Simulation summary

GaAs(110), with one OH on each top Ga and one H on each top As, etch step *Ga + *AsH2 + HCl(g) → *Ga-Cl + AsH3(g) (HCl turning AsH2 into AsH3; once the site has reacted with 1 HCl), 1.35 nm² cell | r2SCAN+rVV10 (remark: a surface atom is also pulled from its site; the surface is metastable, as it has a lower form) | product-state length of the new Ga-Cl bond 2.18 angstrom